Simulation summary

Within r2SCAN meta-GGA, silver at the [11̄0] tilt Σ11 (113) symmetric coincidence-site-lattice grain boundary in FCC Ir (X_Ir substitutional at the GB, distance to GB plane 1.3 Å, one X atom per 0.86 nm²) (remark: this method missed its lab check) is found to have a segregation energy from a substitutional site in bulk Ir (negative if bound) of -0.28 eV.